formula	space group	functional	result
orthorhombic MgNiO3	Pnma, #62	r²SCAN+U	EFG V_zz (Mg) 1.41 ×10²¹ V/m²; Mg quadrupolar asymmetry parameter η_Q 0.99; abs(C_Q) for Mg 6.79 MHz; position of the highest-frequency peak in the magnesium NQR spectrum 1.80 MHz; EFG V_zz (Ni) -2.05 ×10²¹ V/m²; Ni quadrupolar asymmetry parameter η_Q 0.93
PtGe4	Ccce	r2SCAN meta-GGA	cell volume per atom 17.8 Å³/atom
orthorhombic LaPd2Cu3	Cmmm, #65	r2SCAN meta-GGA	average volume of lanthanum atoms by Bader partitioning 21.0 Å3; average volume of palladium atoms by Bader partitioning 19.2 Å3; average volume of copper atoms by Bader partitioning 13.3 Å3
TlMgVBr6	C2	r²SCAN+U+rVV10	depth of the other spin channel's band edge below the valence band maximum 0.01 eV; energy separation between the spin-up and spin-down conduction band minima 1.27 eV
trigonal CdScIO6	P-31c, #163	r²SCAN+SOC	spin splitting ΔE_VB 0.00 meV; linear spin-splitting coefficient for holes 0.00 eV Å; spin-splitting energy ΔE (CB) 0.00 meV; conduction-band spin-splitting constant α 0.00 eV Å
Y5O4(TeO3)2Cl3	C2/m	r2SCAN meta-GGA	electron effective mass for density of states calculations 3.1 m₀; CB effective density of states at room temperature 1.4e+20 cm^-3; energy separation between the two lowest conduction bands 0.58 eV; m_h 2.2 m₀; valence band DOS mass 7.6 m₀; effective density of states in the valence band at room temperature 5.2e+20 cm^-3
NaSrPt6B2	P6/mmm	r2SCAN meta-GGA	bare conduction-electron plasma energy E_p 5.30 eV; minimum principal-axis bare plasma energy ħω_p,min 4.38 eV; lowest plasmon frequency 11.06 eV; plasmonic figure of merit −ε′/ε″ at 633 nm 0.32; solar-weighted absorptance of an optically thick sample 36 %; daylight transmittance of a 10 nm film 23 %
orthorhombic K3InI4	Cmmm, #65	HSE06 hybrid DFT	calculated min. direct gap 3.63 eV; calculated E_gap with SO coupling 3.54 eV; calculated spin-orbit-corrected direct band-gap energy 3.54 eV
RbTlV2Cl8	R-3	r²SCAN+U+rVV10 shifted to the HSE06 gap	static refractive index n(0) 1.77; electronic dielectric constant 3.14; refractive index at a wavelength of 589 nm 1.82; Δn (long-wavelength limit) 0.009; birefringence Δn at 589 nm 0.011; Abbe number V_d 21
trigonal NaCoCrF6	P-31c, #163	r²SCAN+U	calculated min. direct gap 4.11 eV
tetragonal Rb2VBr4Cl2	I4/mmm, #139	r²SCAN+U+rVV10 shifted to the HSE06 gap	calculated offset of the absorption onset above the band gap 0.39 eV; direct absorption onset at α = 10 μm⁻¹ 2.48 eV; direct optical absorption coefficient α at λ = 589 nm 0.52 per μm; ideal solar conversion efficiency of a 0.5 micron thick PV cell without phonon-assisted absorption 16.1 %
TlLuNb6Cl18	R3	r2SCAN meta-GGA	energy above the convex hull 0.0 meV atom⁻¹; cohesive energy of the solid 4.33 eV/atom; mass density 4.08 g/cm³; SOC-corrected formation energy -1.695 eV/atom